{"formula": "body-centered cubic platinum", "xc": "LDA (VWN)", "remark": "doubtful: it includes the strain energy of another functional's geometry", "energy relative to the face-centred cubic (fcc) structure [meV atom⁻¹]": 126.6}
{"formula": "gold", "sg": "R-3m, #166", "xc": "AM05", "remark": "doubtful", "energy relative to the face-centred cubic (fcc) structure [meV atom⁻¹]": 0.44}
{"formula": "metallic rhodium", "sg": "P63/mmc, #194", "xc": "RPA@PBEsol", "remark": "doubtful: it includes the strain energy of another functional's geometry", "energy relative to the face-centred cubic (fcc) structure [meV atom⁻¹]": 25.81}